Calculated properties

HSE06 run on (001) Ca3MgO4 surface (Pmmm, #47), terminated by half a plane of CaO, with Ca beneath, from the bulk band edges finished: ionization potential = 4.93 eV
HSE06 run on GaBr2 (Pnna), (101) surface, ending in Ga over Br, from the bulk band edges finished: ionization potential = 6.70 eV
HSE06 run on Ho2CF2 (P-3m1), (0001) surface, ending in F over Ho, from the bulk band edges (remark: 4f levels left out) finished: ionization potential = 4.37 eV
r2SCAN run on La2OSeF2 (R-3m), (10-17) surface, ending in F over O, from the bulk band edges finished: ionization potential = 5.38 eV
r2SCAN run on (100) arsenopyrite-type RuSSb surface, S-terminated, with Ru beneath, from the bulk band edges finished: ionization potential = 5.17 eV
HSE06 run on (100) CuO3Y surface (Pnma, #62), terminated by 2 O, with Y beneath, from the bulk band edges finished: ionization potential = 6.94 eV
r²SCAN+U run on (011) BaNd2NiO5 surface (Immm, #71), terminated by half a plane of Ba, with O beneath, from the bulk band edges (remark: 4f levels left out) finished: ionization potential = 3.11 eV
HSE06 run on (001) CuLa3O6 surface (P2/m, #10), terminated by half a plane of LaO2, with La beneath, from the bulk band edges finished: ionization potential = 6.07 eV